Calculated properties

According to PET-OMat-S (machine-learned potential), tetragonal TiMoSr<sub>2</sub>O<sub>6</sub> in P4/mmm, No. 123 has a modulus of rigidity (Hill average) of 80.21 GPa, a VRH Young's modulus of 205.5 GPa, an elastic stiffness c11 of 281.4 GPa, an elastic stiffness c12 of 107.8 GPa, an elastic stiffness c13 of 89.84 GPa and an elastic stiffness c33 of 272.8 GPa.
According to SevenNet-l3i5 (machine-learned potential), trigonal Sn<sub>4</sub>Cu<sub>2</sub>AuAg in P3m1, No. 156 has a modulus of rigidity (Hill average) of 15.45 GPa, a VRH Young's modulus of 43.07 GPa, an elastic stiffness c11 of 82.81 GPa, an elastic stiffness c12 of 65.95 GPa, an elastic stiffness c13 of 54.40 GPa and an elastic stiffness c33 of 95.19 GPa.
According to SevenNet-0 (machine-learned potential), Co3IrSiGe in Pm has a modulus of rigidity (Hill average) of 34.96 GPa and a VRH Young's modulus of 98.05 GPa.
At the SevenNet-0 (machine-learned potential) level, monoclinic Hf<sub>2</sub>SiN<sub>4</sub> in Cc, No. 9 shows a modulus of rigidity (Hill average) of 78.48 GPa, a VRH Young's modulus of 203.9 GPa, a Poisson's ratio (Hill) of 0.299, a longitudinal sound speed in the polycrystalline material of 5.557 km/s, a transverse acoustic velocity v<sub>T</sub> in polycrystalline form of 2.976 km/s and a Debye temperature derived from elastic moduli of 434.6 K.
According to PET-OMat-S (machine-learned potential), rhombohedral Fe<sub>3</sub>InO<sub>6</sub> in R3, No. 146 has a modulus of rigidity (Hill average) of 69.95 GPa, a VRH Young's modulus of 184.8 GPa, an elastic stiffness c11 of 294.2 GPa, an elastic stiffness c12 of 141.0 GPa, an elastic stiffness c13 of 117.9 GPa and an elastic stiffness c33 of 227.5 GPa.
At the PET-OMat-S (machine-learned potential) level, monoclinic V<sub>3</sub>NbO<sub>8</sub> in P2/m, No. 10 shows a modulus of rigidity (Hill average) of 92.87 GPa, a VRH Young's modulus of 239.3 GPa, a Poisson's ratio (Hill) of 0.288, a longitudinal sound speed in the polycrystalline material of 8.166 km/s, a transverse acoustic velocity v<sub>T</sub> in polycrystalline form of 4.453 km/s and a Debye temperature derived from elastic moduli of 664.0 K.
According to PET-OMat-S (machine-learned potential), FeCoPtNi in Pmmm has a modulus of rigidity (Hill average) of 96.43 GPa and a VRH Young's modulus of 245.1 GPa.
According to SevenNet-0 (machine-learned potential), Cd2Hg2SeTe3 in Pmm2 has a modulus of rigidity (Hill average) of 9.76 GPa and a VRH Young's modulus of 26.86 GPa.
According to vdW-DF2, cubic Ca<sub>2</sub>KRbF<sub>6</sub> in Fm-3m, No. 225 has a modulus of rigidity (Hill average) of 27.20 GPa, a VRH Young's modulus of 69.30 GPa, an elastic stiffness c11 of 112.5 GPa, an elastic stiffness c12 of 20.33 GPa and an elastic stiffness c44 of 18.83 GPa.
According to MACE-MPA-0+D3(BJ) (machine-learned potential), orthorhombic SnZnNa<sub>2</sub>O<sub>4</sub> in C222<sub>1</sub>, No. 20 has a modulus of rigidity (Hill average) of 14.22 GPa and a VRH Young's modulus of 39.19 GPa.
When Ir (Fm-3m) is measured, the shear modulus is 220.41 GPa (298 K, average of experimental values). When Ir (fcc, Fm-3m) is measured, the Young's modulus is 528 GPa (293 K). At the PET-MAD-S 1.6 (machine-learned potential) level, hexagonal close-packed iridium shows a modulus of rigidity (Hill average) of 141.6 GPa, a VRH Young's modulus of 363.5 GPa, an elastic stiffness c11 of 513.8 GPa, an elastic stiffness c12 of 146.0 GPa, an elastic stiffness c13 of 169.8 GPa and an elastic stiffness c33 of 518.9 GPa.
As measured, AlPO4 (α-quartz type, P3121) has a shear modulus of 33.02 GPa (298 K, Hill average from single-crystal constants, ultrasonic pulse). At the DFT-r2SCAN level, cristobalite-type AlPO4 in I-4 shows a modulus of rigidity (Hill average) of 22.91 GPa, a VRH Young's modulus of 50.56 GPa, an elastic stiffness c11 of 68.82 GPa, an elastic stiffness c12 of -28.43 GPa and an elastic stiffness c13 of 14.61 GPa.